Calculations on gaseous Al(NMe2)⁺ (doublet, cation of: (dimethylamido)aluminium) with ωB97X-D3(BJ) yield a zero-point energy of 2.163 eV. With ωB97X-D3(BJ), we obtain for gaseous Rh(CO)(NO)⁻ (doublet, anion of: carbonyl(nitrosyl)rhodium) a zero-point energy of 0.366 eV, a lowest harmonic wavenumber of 56 cm-1 and a highest harmonic wavenumber of 1963 cm-1. Calculations on gaseous WO2(OMe)⁺ (singlet, cation of: methoxodioxotungsten) with ωB97X-D3(BJ) yield a zero-point energy of 1.332 eV, a lowest harmonic wavenumber of 52 cm-1 and a highest harmonic wavenumber of 3206 cm-1. With ωB97X-D3(BJ), we obtain for gaseous CuClBr⁻ (singlet, anion of: bromochlorocopper) a zero-point energy of 0.048 eV. With ωB97X-D3(BJ), we obtain for gaseous SiCp (name: (cyclopentadienyl)silicon) a zero-point energy of 2.273 eV. With ωB97X-D3(BJ), we obtain for gaseous HfClBr3 (name: tribromochlorohafnium) a zero-point energy of 0.100 eV, a lowest harmonic wavenumber of 64 cm-1 and a highest harmonic wavenumber of 403 cm-1. Calculations on gaseous TeO2(OH) (name: hydroxodioxotellurium) with ωB97X-D3(BJ) yield a zero-point energy of 0.488 eV, a lowest harmonic wavenumber of 101 cm-1 and a highest harmonic wavenumber of 3808 cm-1. With ωB97X-D3(BJ), we obtain for gaseous TiCl(NH2)⁺ (doublet, cation of: amidochlorotitanium) a zero-point energy of 0.710 eV, a lowest harmonic wavenumber of 126 cm-1 and a highest harmonic wavenumber of 3583 cm-1. With ωB97X-D3(BJ), we obtain for gaseous BMe2(OEt) (name: ethoxydimethylborane) a zero-point energy of 4.071 eV. Calculations on gaseous TaCl2Br3⁺ (doublet, rearranged, cation of: tribromodichlorotantalum) with ωB97X-D3(BJ) yield a zero-point energy of 0.150 eV, a lowest harmonic wavenumber of 6 cm-1 and a highest harmonic wavenumber of 457 cm-1. Calculations on gaseous GaBr3(thf)⁺ (doublet, cation of: tribromo(tetrahydrofuran)gallium) with ωB97X-D3(BJ) yield a zero-point energy of 3.346 eV. Calculations on gaseous Zn(allyl)Cl (name: (allyl)chlorozinc) with ωB97X-D3(BJ) yield a zero-point energy of 1.945 eV. With ωB97X-D3(BJ), we obtain for gaseous TiCpCl3⁻ (doublet, anion of: trichloro(cyclopentadienyl)titanium) a zero-point energy of 2.403 eV. With ωB97X-D3(BJ), we obtain for gaseous Si(OH)(OtBu)2⁻ (singlet, anion of: bis(tert-butoxo)(hydroxo)silicon) a zero-point energy of 7.247 eV. Calculations on gaseous Hf(vinyl)Cl3 (name: trichloro(vinyl)hafnium) with ωB97X-D3(BJ) yield a zero-point energy of 1.224 eV. Calculations on gaseous LuF2⁻ (singlet, anion of: lutetium difluoride) with ωB97X-D3(BJ) yield a zero-point energy of 0.069 eV. Calculations on gaseous GaBr3(NHMe2)⁻ (doublet, anion of: tribromo(dimethylamine)gallium) with ωB97X-D3(BJ) yield a zero-point energy of 2.678 eV. Calculations on gaseous SnF4(NHMe2)⁺ (doublet, in loosely held pieces, cation of: (dimethylamine)tetrafluorotin) with ωB97X-D3(BJ) yield a zero-point energy of 2.710 eV. With ωB97X-D3(BJ), we obtain for gaseous GeHMe2 (name: hydridodimethylgermanium) a zero-point energy of 2.185 eV. With ωB97X-D3(BJ), we obtain for gaseous HfFCl⁻ (doublet, anion of: chlorofluorohafnium) a zero-point energy of 0.057 eV. Calculations on gaseous SiF2(OSiMe3) (name: difluoro(trimethylsiloxo)silicon) with ωB97X-D3(BJ) yield a zero-point energy of 3.335 eV. Calculations on gaseous BF(NH2) (name: amidofluoroboron) with ωB97X-D3(BJ) yield a zero-point energy of 0.860 eV, a lowest harmonic wavenumber of 422 cm-1 and a highest harmonic wavenumber of 3726 cm-1. Calculations on gaseous TiF(OH)⁺ (doublet, cation of: fluoro(hydroxo)titanium) with ωB97X-D3(BJ) yield a zero-point energy of 0.414 eV. Calculations on gaseous CH2Cl⁻ (singlet, anion of: chloromethyl radical) with ωB97X-D3(BJ) yield a zero-point energy of 0.615 eV.